* Ru7Co intermetallic (space group No. 225), -0.8% biaxial strain in the (001) plane: HSE12 calculated bandgap energy 0.0 eV
* Ga5Sb2AsS3 (space group No. 25): PET-OMAD-S (machine-learned potential) arithmetic mean of the Voigt and Reuss shear moduli 19.06 GPa, Hill-averaged Young's modulus 48.61 GPa, isotropic Poisson ratio (VRH) 0.275, isotropic aggregate V_P 3.689 km s⁻¹, transverse acoustic velocity v_T in polycrystalline form 2.054 km s⁻¹, Debye temperature Θ_D from the average sound velocity 231.3 K
* Ni5S (nickel sulfide) (space group No. 12): optB86b-vdW N(E) within ~0.2 eV of E_F 1.172 states/eV per atom
* CsCaSbCl6 (space group No. 149): MS2 (remark: doubtful: it includes the strain energy of another functional's geometry) ΔH_f -1.8 eV/atom
* Sc3Ga (space group P63/mmc): HSE06 N(E) within ~0.2 eV of E_F 0.904 states/eV per atom
* TiMo2Ge2 (titanium molybdenum germanide) (space group No. 127): PET-MAD-S 1.6 (machine-learned potential) (remark: without LO-TO splitting) ω_max(Γ) 317 cm⁻¹
* B2 ScRu (space group No. 221): PET-OMat-S (machine-learned potential) B_0 137 GPa
* Rb2NaFeBr6 (rubidium sodium iron bromide) (space group No. 225), on the lattice of Cs2NaFeBr6: HSE06 largest atomic spin magnetic moment 4.038 μ_B
* Ca8Bi3AsO2 (space group No. 38): HSE06 ΔH_f -1.7 eV/atom
* VAu2 intermetallic (space group No. 63), -4.5% uniaxial strain along [100], other dimensions held: HSE06 (remark: doubtful) N(E) within ~0.4 eV of E_F 0.315 states/eV per atom, largest atomic spin magnetic moment 2.450 μ_B, E_strain 26.37 meV/atom, σ (uniaxial, tension positive) -12.24 GPa
* IrCo4Al5 intermetallic (space group No. 123): PBEsol B_0 204 GPa
* LuIn3 (space group Pm-3m), on the lattice of NpIn3: HSE06 N(E) within ~0.4 eV of E_F 0.386 states/eV per atom
* Pd2Cu13 intermetallic (space group No. 2): PET-OMat-S (machine-learned potential) B_0 146 GPa
* Mn2AuCuN (manganese gold copper nitride) (space group No. 123): PET-OMat-S (machine-learned potential) B_0 122 GPa
* KNaZn3O4 (space group Cm): LDA (remark: doubtful: it includes the strain energy of another functional's geometry) ΔH_f -1.8 eV/atom
* Mg2HgZnS4 (magnesium mercury zinc sulfide) (space group No. 8): GLLB-SC calculated bandgap energy 2.6 eV
* Ag2Li2TiS4 (space group C2): PBEsol energy relative to the I-42m ordering -28.49 meV/atom
* Re4Se5Te3 (space group No. 156): LDA (remark: doubtful: it includes the strain energy of another functional's geometry) ΔH_f 0.1 eV/atom
* YSn3 intermetallic (space group No. 63), at 2 GPa: LDA N(E) within ~0.2 eV of E_F 0.364 states/eV per atom
* TaPtSe4 (space group P-3m1), P-3m1 order with 0% unlike pairs: r2SCAN+D3(BJ) unit-cell parameter a 3.602 angstrom, cell length c 11.87 angstrom, mass per unit volume 8.616 g/cm3, average nearest-neighbor distance ⟨d_NN⟩ 2.552 angstrom
* Y5Rh2O12 (yttrium rhodium oxide) (space group No. 12), at 4 GPa: PBEsol N(E) within ~0.4 eV of E_F 0.411 states/eV per atom, spin polarization near the Fermi level -23.08 %
* Cd2ZnS2Se (space group No. 44): vdW-DF electron effective mass 0.11 mₑ
* MgIn2Ga (space group I-4m2): LDA ΔH_f 0.0 eV/atom
* ZrCo2Al (space group P4/mmm), P4/mmm order with 67% unlike pairs: r2SCAN (remark: doubtful) energy relative to the Fm-3m ordering 108.3 meV/atom
* PtGeNiSi3 (space group No. 6): PBEsol ΔH_f -0.3 eV/atom
* Zn2SSe (space group No. 160), at 1.5 GPa: PBEsol+D3 calculated direct band gap 1.666 eV
* SiSe2 (space group No. 164), -3% uniaxial strain along [11-20]: SOGGA11 (remark: doubtful: the gap is so narrow that the bands may be crossed or inverted) calculated bandgap energy 0.1 eV; vs lab value: unstrained SiSe2 (phase not stated): band gap 2.4 eV
* Pb2ZrO2Se2 (space group I4/mmm): r2SCAN+SOC mean atomic volume 21 Å³ per atom
* RbAu2PSe4 (space group No. 23): r2SCAN mean atomic volume 30 Å³ per atom
* VNi3Si2 (space group P-6m2): PBEsol N(E) within ~0.2 eV of E_F 0.769 states/eV per atom
* CsLaOTe (space group No. 160): HSE06 mean atomic volume 30 Å³ per atom
* SbRhF6 (space group No. 148): SevenNet-l3i5 (machine-learned potential) B_0 21 GPa